Calculated properties

Crystal; Case; Theory; Remark; Standard-state Gibbs free energy change (25 °C) [kJ mol⁻¹]
aqueous conversion of [CeCl(H2O)7]³⁺ (square antiprismatic, singlet) to [CeCl(H2O)9]³⁺ (bicapped square antiprismatic, singlet); balanced by liquid water; LC-ωPBE-D3(BJ)/SMD//B3LYP-D4 with no outer waters; not checked against measurements; 50.6